Task: estimate the PET-MAD-S 1.6 (machine-learned potential) result for Ga2 N3 Y1 (space group P-3m1).
Answer: energy of formation -0.69 eV per atom